Computed values

According to DFT (r2SCAN), CdIn2Se2Te2 (space group C2) has a calculated density of 5.435 g/cm^3, a ⟨dNN⟩ of 2.683 angstrom, an a of 8.630 angstrom, a length of lattice vector b of 12.01 angstrom, a lattice parameter c of 6.166 angstrom and a conventional unit-cell parameter β of 133.8 degrees.